Compound & Case & Theory & Remark & Result \\
\hline
low-density non-crystalline InGaZnO$_{4}$ (mass density 5.53 g/cm³) & O atom (bonded to 3 In and 1 Zn; 3.37 Å from the defect) at interstitial H (charge -1; as H on metal; nearest metals Zn at 1.7 Å, In at 1.9 Å, Zn at 3.0 Å, Ga at 3.3 Å and Ga at 3.5 Å) & r²SCAN & such values missed their lab check; a learned potential made the glass; usually not the lowest form at this charge & ¹⁷O quadrupole coupling C_Q (eQV_zz/h) -2.18 MHz; quadrupolar asymmetry parameter η$_{Q}$ 0.08 \\
amorphous SiO$_{2}$ with 4.1 OH groups/nm² & surface O atom (bonded to Si, and to Si of the adsorbate; 0.4 Å below the adsorbate-free surface's top heavy atom) beside the adsorbed product of the step O-SiH(NMe2)2* + H2O → O-SiH(NMe2)(OH)* + HNMe2 (earlier: SiH(NMe2)3 binds at O-H and loses NMe2 as HNMe2), coverage 0.69 per nm² & PBEsol ΔSCF on r2SCAN+rVV10 geometries & its lab check passed, but had no case like this; one small patch, and a learned potential made the glass; the surface is metastable, as it has a lower form; the product may have lower forms & BE(O 1s) relative to E$_{vac}$ of the surface prior to adsorption (single-line experimental calibration) 537.90 eV; XPS chemical shift of O 1s from the substrate component -0.26 eV \\